DFT results

According to PBEsol on HSE06 geometries, the Mg-Cu pair (Mg_Hf–Cu_i) in monoclinic HfO2 (charge +2, spin 1/2, about C1 symmetry, nucleus: Hf with 7 O at 2.03 to 2.26 Å, 2.12 Å from the atom with the most spin) (remark: hardly checked against measurements for such a metal; the isotropic part lacks core polarization) has a ¹⁷⁷Hf isotropic hyperfine parameter a_iso of -14.5 MHz and an axial part (A∥ − A_iso)/2 of the ¹⁷⁷Hf hyperfine tensor of -0.39 MHz.